First-principles data

crystal  space group  functional  calculated band gap [eV]
Zr₆N₂O  P-31m, #162  HSE06  0.00